Computed values

| Formula | Symmetry | Functional | Remark | LiGaSSe–NaGaSSe mixing energy (P3m1 endmembers as reference) [meV/atom] |
|---|---|---|---|---|
| trigonal NaLi2Ga3S3Se3 | P31m, No. 157 | LDA (VWN) | doubtful: it includes the strain energy of another functional's geometry | 12.88 |
| trigonal Na2LiGa3S3Se3 | P31m, No. 157 | r2SCAN+D4 | doubtful: it includes the strain energy of another functional's geometry | 10.51 |